Computed values

formula & symmetry & functional & formation enthalpy [eV atom⁻¹] \\
\hline
Al$_{2}$GaScN$_{4}$ & Pmm2 & PET-OMAD-S (machine-learned potential) & -1.27 \\